DFT results

methylated a-SiO2 representing SiOCH, with surface densities of 2.8 nm⁻² for Si-CH3 and 1.4 nm⁻² for OH, reaction O-H* + WCl5 → O-WCl4* + HCl, surface cell area 1.45 nm², p = 10 Pa; transition-state theory on HSE06-D3(BJ)//r²SCAN+rVV10 (remark: r2SCAN+rVV10 missed its lab check on sticking probabilities; one patch of a glass that a learned potential made; the slab may have a lower form); log10 of net reaction events per site per second at 150 °C, disregarding competing reactions: 3.6; log10 of net reaction events per site per second at 250 °C, disregarding competing reactions: 2.8; log10 of net reaction events per site per second at 350 °C, disregarding competing reactions: 2.1; log10 of net reaction events per site per second at 450 °C, disregarding competing reactions: 1.7